Calculated properties

Rh7Ga3 (#12) was studied in r2SCAN, where its reflectance (450 nm) equals 64 %, its reflectance (550 nm) equals 65 %, its reflectance (633 nm) equals 65 % and its reflectance (650 nm) equals 65 %.